Simulation summary

When Pt is calculated with RPBE, the electronic density of states near the Fermi level (within about 0.2 eV) is 1.766 states/eV per atom, the mean Fermi velocity ⟨v<sub>F</sub>⟩ is 4.354 10⁵ m/s, the direction-averaged Drude plasma frequency is 8.866 eV and the orientation-averaged ρλ product is 3.454 10⁻¹⁶ Ω m². As measured, it has a plasma energy of 5.1 eV.

We ran DFT-r2SCAN on A15 SiTa<sub>3</sub> and found that its volume is 17 A^3/atom.